Computed values

Crystal; Symmetry; Case; Method; Surface energy [J/m2]
Ti2TaMo3(11-20) surface; P3m1; 9.1 Å thin film; SevenNet-l3i5 (machine-learned potential); 2.00